DFT results

Crystal, Space group, Case, Method, Surface energy [J/m²]
(10-11) rhombohedral AgCrS₂ surface, R3m, -, r²SCAN, 0.67
(001) monoclinic NaZn₂Cr₂O₁₀H₃ surface, C2/m, without spin polarization, r2SCAN+rVV10, 0.79
SbTe4, P21/m, (001) surface, r2SCAN+rVV10, 0.30
(512) orthorhombic Ta₃V₅N₁₀ surface, Cmcm, -, r²SCAN, 2.07